According to DFT (PBEsol), the Cd impurity on the (111) surface of cubic Ni [No. 225] (unreconstructed vicinal (332), close-packed B-type steps (triangular microfacet), terrace width 11.3 Å, one Cd per 7.3 Å of step length, Cd adatom at an hcp terrace site) has a height relative to the unrelaxed terrace of 2.12 Å and a minimum Cd-Ni distance of 2.58 Å.
According to rev-vdW-DF2, the reaction CH2CHO* → CH2CO* + H* on Ir(111) (remark: not checked against measurements) has a ΔE of reaction with adsorbates at infinite separation of -0.38 eV.
According to PBEsol on r2SCAN geometries, 1/2[1-11](110) slip in cubic AlNi [No. 221] (ε$_{xx}$ = ε$_{yy}$ = +2%, with x and y in the plane) (remark: not checked against measurements) has an unstable SFE with out-of-plane relaxation only of 881 mJ/m² and a generalized stacking fault energy (GSFE) at the end of the slip path, relaxed only normal to the fault plane of 802 mJ/m².
According to DFT-LDA, wurtzite AlN with In on 4.17% of the cation sites and Y on 4.17% of the cation sites (stress-free, one quasi-random Al44In2Y2N48 cell, single domain) (remark: not checked against measurements) has an e$_{33}$ of 1.70 C/m2, an e$_{31}$ of -0.68 C/m2, an e$_{15}$ of -0.38 C/m2 and an effective piezoelectric stress coefficient e$_{31}$,f of a clamped film of -1.27 C/m2.
At the HSE06-D3(BJ)//r2SCAN+rVV10 level, the reaction O-H* + MoO2Cl2 → O-MoO2Cl* + HCl at a full inhibitor layer of iodoethane (bound by EtI + H* → C2H5* + HI; 4.5 per nm²) on amorphous Al$_{2}$O$_{3}$ surface with an OH density of 7.2 nm⁻² (cell footprint 1.11 nm²) (remark: not checked against measurements; one patch of a glass that a learned potential made; the separated products may be too high; the slab has a lower form) shows an overall reaction energy, separated reactants to separated products of -0.52 eV.
According to r2SCAN ΔSCF, P on Si's site next to interstitial N in 4H-SiC [P63mc] (4H polytype, charge 0, on the Si site with 4 C at 1.89 to 1.90 Å, atom: C with 1 N at 1.42 Å and 3 Si at 1.84 to 1.85 Å, 1.4 Å from the defect) (remark: such values missed their lab check) has a C 1s binding energy shift with respect to the corresponding site in the pristine bulk of 0.35 eV, a C 1s core-level binding energy shift relative to the average over C sites in the perfect crystal of 0.37 eV, an initial-state C 1s binding-energy shift with respect to the corresponding site in the pristine crystal of 0.20 eV and a final-state contribution to the C 1s core-level shift relative to the same site in the perfect crystal of 0.15 eV.
At the ωB97M-V without VV10//ωB97X-D3(BJ) level, gaseous SnBr3I (name: tribromoiodotin) (remark: not checked against measurements) shows a mean electronic polarisability at zero frequency of 20.8 Å^3.
At the transition-state theory on optB88-vdW//r2SCAN+rVV10 level, the reaction Mo(PhEt)2 → Mo(PhEt)* + PhEt* (Mo(PhEt)2 = bis(ethylbenzene)molybdenum) at a full inhibitor layer of butanal (bound by butanal → C4H7O* + ½ H2; 5.9 per nm²), less one molecule per cell, on bare molybdenum(110) (1.54 nm² supercell, gas pressure 10 Pa) (remark: not checked against measurements; a structure isn't fully relaxed; from a constrained structure, not a true saddle; the inhibitors move aside, over an unknown barrier; with estimated vibrations) shows a log10 of the rate constant from the adsorbed state in s⁻¹ at 250 °C of -62.8.
According to harmonic transition-state theory on RPBE//rev-vdW-DF2, the reaction CH3O* → CH3* + O* on Ni/Si-terminated NiSi(111) has a log10 of the forward rate constant in s⁻¹ at 200 °C of -3.0, a log10 of the forward rate constant in s⁻¹ at 300 °C of -0.1, a log10 of the forward rate constant in s⁻¹ at 400 °C of 2.0 and a log10 of the site-normalized backward rate constant in s⁻¹ at unit coverages, 300 °C of -11.3.
At the a collision-limit estimate on ωB97M(2)//PBE0-D3(BJ) level, the gas-phase reaction AlMe2Cl(OMe2) → AlMe2Cl + Me2O (remark: not checked against measurements) shows a log10 of an upper bound on the high-pressure rate constant in s⁻¹ at 200 °C of 7.6, a log10 of an upper bound on the high-pressure rate constant in s⁻¹ at 300 °C of 9.4 and a log10 of an upper bound on the high-pressure rate constant in s⁻¹ at 400 °C of 10.7.
At the rev-vdW-DF2 level, a parallel bilayer of WSe2 sliding from AbA BcB to AbA CaC stacking (under a vertical pressure of 4 GPa, sites lettered from the bottom, anions in capitals) (remark: not checked against measurements; sensitive to the choice of valence shells) shows a shear domain wall energy (Frenkel-Kontorova model) of 1.508 eV/nm, a FK-model line energy of a tensile stacking boundary of 2.357 eV/nm and a domain wall (DW) width (tensile type, Frenkel-Kontorova estimate) of 3.99 nm.
According to PBE0-D3(BJ)//ωB97X-D3(BJ), the gas-phase dissociative ionization e⁻ + SiCl2Br → SiClBr + Cl⁺ + 2 e⁻ (remark: not checked against measurements) has a thermochemical threshold E$_{th}$(0 K) of 15.97 eV.
At the rev-vdW-DF2//r2SCAN+rVV10 level, the reaction H2(g) + Cl* → H* + HCl(g) (exchange with a surface group; the two bonds swap partners) at a surface Si atom on Si(001)-(2×1):Cl at an in-plane strain of −3.0% (cell cross-section 2.22 nm² parallel to the surface) (remark: not checked against measurements) shows a barrier height referenced to the adsorbed state of 2.04 eV, an apparent barrier referenced to separated reactants of 2.00 eV and an E$_{a}$,rev (from adsorbed products) of 1.43 eV.
At the DFT (PBEsol) level, wurtzite Al0.75Sc0.25N with Gd on 16.7% of the cation sites (stress-free, one quasi-random Al28Sc12Gd8N48 cell) shows a √(C$_{33}$^D/ρ) of 7.13 km/s.
At the r2SCAN with half a core hole level, an O atom (neighbours Zn at 1.91 Å (which has 4 O), Zn at 1.98 Å (4 O), Zn at 1.99 Å (4 O), Zn at 2.08 Å (5 O)) in amorphous InGaZnO_x (In/Ga/Zn molar ratio 1/3/6) (undefected host, quenched structure no. 1, broadening width 1 eV, energies corrected to reproduce the experimental peak in ZnO) (remark: such values missed their lab check; a learned potential made the glass) shows an O K-edge absorption onset at a cross section of 0.25 Mb of 531.83 eV, an intensity-weighted mean energy of the O K-edge absorption (528–548 eV) of 538.70 eV, a position of the 1st of 2 absorption peaks at the O K edge of 536.0 eV and a photon energy of O K-edge absorption peak 2 of 2 of 537.4 eV.
According to r2SCAN meta-GGA, a Zn atom (bonded to 4 O at 1.89 to 2.03 Å) in amorphous In-Zn oxide (In:Zn = 1:3) (defect-free, quenched sample 2) (remark: such values missed their lab check; a learned potential made the glass) has a ⁶⁷Zn quadrupole coupling C_Q (eQV_zz/h) of 17.9 MHz and an asymmetry parameter η of the electric field gradient tensor of 0.67.
According to r2SCAN-D4//ωB97X-D3(BJ), the product complex for the gas-phase ligand-exchange reaction GaF$_{3}$ + Zn(C$_{2}$H$_{5}$)$_{2}$ → Ga(C$_{2}$H$_{5}$)F$_{2}$ + Zn(C$_{2}$H$_{5}$)F (total electron spin 0) (remark: not checked against measurements) has a ΔH_298 with respect to the isolated reactants of -223.4 kJ/mol.
At the HSE06-D3(BJ)//r2SCAN+rVV10 level, the reaction Hf(CH3COO)4* + 4 H* (on O) → Hf vacancy holding 4 H + Hf(CH3COO)4(g) at a top Hf atom (originally bonded to 5 O) on bare amorphous HfO2 (1.19 nm² cell) (remark: not checked against measurements; a state may be metastable; crowded by its periodic images; one patch of a glass that a learned potential made) shows an etch product desorption energy of 3.67 eV.
At the scalar-relativistic r2SCAN level, a pair of neutral Kr and Ba atoms in vacuum (lowest-energy state found, with respect to the isolated atoms) (remark: not checked against measurements) shows an E$_{int}$ at R = 0.35 Å of 7874.7 eV, an E$_{int}$ at R = 0.4 Å of 5396.5 eV, an E$_{int}$ at R = 0.45 Å of 3835.7 eV, an E$_{int}$ at R = 0.5 Å of 2831.5 eV, an E$_{int}$ at R = 0.6 Å of 1649.0 eV and an E$_{int}$ at R = 0.7 Å of 984.8 eV.
At the r2SCAN+rVV10 level, zinc blende AlN with Ge on 6.25% of the cation sites and compensating vacancies on 2.08% of the cation sites (stress-free, one quasi-random Al44Ge3N48 cell) shows an average QTAIM atomic charge of Al of 2.49 e, an average QTAIM atomic charge of Ge of 2.04 e and an average QTAIM atomic charge of N of -2.41 e.
At the r2SCAN + Boltzmann transport with electron-phonon scattering level, CsCl-type GaRh (remark: this method missed its lab check) shows a ρ$_{ph}$(295 K) of 12.0 uOhm cm and an electron mean free path λ at 295 K, from the ρλ product and the phonon-limited resistivity of 11.9 nm.
At the rev-vdW-DF2 level, N2H4 adsorbed on Ru(0001) precovered with 1.9 acac per nm² (1.59 nm² cell, acac: acetylacetonate) (remark: this method missed its lab check on clean surfaces) shows an energy of adsorption (negative = exothermic) of -2.28 eV.
At the scalar-relativistic LDA level, a pair of neutral He and Cl atoms in vacuum (lowest-energy state found, with respect to the isolated atoms) (remark: not checked against measurements) shows an E$_{int}$ at R = 0.05 Å of 7008.5 eV, an E$_{int}$ at R = 0.07 Å of 4487.1 eV, an E$_{int}$ at R = 0.1 Å of 2681.9 eV, an E$_{int}$ at R = 0.125 Å of 1891.9 eV, an E$_{int}$ at R = 0.15 Å of 1401.9 eV and an E$_{int}$ at R = 0.2 Å of 856.9 eV.
At the HSE06 hybrid DFT level, titanium at an interstitial site (Ti$_{i}$) in YAG (Al$_{5}$O$_{12}$Y$_{3}$) [No. 230] (remark: a lower state may be missing; this method missed its lab check on levels) shows a zero-phonon line (ZPL) for electron capture at q = +4 of 3.66 eV, a Franck–Condon shift for electron capture at charge +4 of 1.51 eV, a mean energy of the phonons coupled to electron capture by a center of charge +4 of 67 meV, a classical barrier for nonradiative electron capture in the +4 charge state of 0.76 eV, a photoluminescence peak energy for radiative recombination of a conduction-band electron with the defect in charge state +4 of 2.14 eV and an emission FWHM at room temperature for electron capture in charge state +4 of 0.81 eV.
According to HSE06 on r2SCAN+rVV10 geometries, a substrate-free ZrO$_{2}$ film 8 cation layers thick, cut parallel to the (001) plane of the monoclinic P21/c crystal (in-plane cell optimized, areas taken as A$_{0}$ (as cut), no surface passivation) (remark: this method missed its lab check; the k-mesh can miss a band edge) has an E$_{vac}$ − E$_{VBM}$(bulk) averaged over both surfaces of 8.54 eV.
At the DFT-LDA level, vacancy-compensated ZrO$_{2}$:Sr (space group Pca21, 6.25 at.% Sr on a cation basis, 3.12% of O sites empty, dopants filling neighboring cation planes ⊥ c in turn) (Zr$_{30}$Sr$_{2}$O$_{62}$ cell at its equilibrium lattice parameters) (remark: not checked against measurements) shows an a-axis lattice parameter of 5.213 Å, a unit-cell edge b of 5.042 Å and a c of 5.081 Å.
At the optB88-vdW on rev-vdW-DF2 geometries level, an ordered monolayer of the carboxylic acid C13H26O2 (R-COOH → RCOO* + H*, R = dodecyl, H* on a surface anion) on bare (101) surface of anatase TiO$_{2}$ (surface density 2.58 molecules per nm², 1 in each cell) (remark: not checked against measurements) shows a ΔE$_{rxn}$ per molecule (vs uncoated surface + gas, negative if favourable) of -2.68 eV.
According to DFT (PBEsol), Cu self-diffusion along the Σ7 (111) twist grain boundary in fcc Cu (remark: the same calculation in r2SCAN missed its lab check) has a Cu vacancy migration energy along [3-2-1] of 0.69 eV, a Cu vacancy migration energy along [14-5] of 0.69 eV, an activation energy for Cu self-interstitial migration along [3-2-1] of 0.16 eV and an activation energy for Cu self-interstitial migration along [14-5] of 0.16 eV.
At the HSE06 on r2SCAN geometries level, an O atom (neighbours Ga at 1.83 Å (which has 4 O), Ga at 1.92 Å (3 O), Ga at 2.04 Å (5 O), Ga at 2.29 Å (6 O); 2.67 Å from the defect) at an O vacancy (charge +1; the missing O was bonded to 3 Ga; nearest metals Ga at 1.9 Å, Ga at 2.4 Å, Ga at 3.0 Å, Ga at 3.2 Å and Ga at 3.7 Å) in amorphous Ga2O3 (remark: a learned potential made the glass; this form is never the stable one in HSE06) shows a N$_{s}$↑ − N$_{s}$↓ in the atom's PAW sphere of 0.008 electrons and an atomic p spin population (PAW sphere) of 0.063 electrons.
According to PBE0-D3(BJ), gaseous ScCp2(iBu) has a total dipole moment of 0.63 D, an energy of the highest-lying occupied molecular orbital of -5.85 eV, a calculated frontier orbital energy gap of 4.74 eV, a zero-point vibrational energy of 759.2 kJ/mol, a standard molar entropy at 298 K of 505 J/(mol K) and a harmonic wavenumber of the strongest infrared band of 802 cm-1.
According to DFT (PBEsol), wurtzite AlN with Ca on 8.33% of the cation sites and Hf on 8.33% of the cation sites ((0001) film at +2% biaxial strain, one quasi-random Al40Ca4Hf4N48 cell) (remark: not checked against measurements) has a κ$_{⊥}$ (static, perpendicular to c, fixed strain) of 9.62 and a c-axis static dielectric constant, strain-clamped of 12.57.
According to ωB97M-V/SMD//B3LYP-D4, the oxidation of the Ge–H bond in Ge(OH)$_{3}$-H by H$_{2}$O$_{2}$ in aqueous solution (with 3 extra water molecules treated explicitly, 1 mol L⁻¹ etchant, oxidation via a multistep mechanism) (remark: this method missed its lab check) has an electronic energy of the pre-reaction complex with respect to the separated reactants of -41.6 kJ/mol, a relative electronic energy of TS1 (Ge–O formation and 2 H transfers, separated reactants taken as zero) of 23.7 kJ/mol, an electronic energy of the intermediate adduct with respect to the isolated reactants of 8.6 kJ/mol and a relative electronic energy of the product complex (separated reactants set to zero) of -422.8 kJ/mol.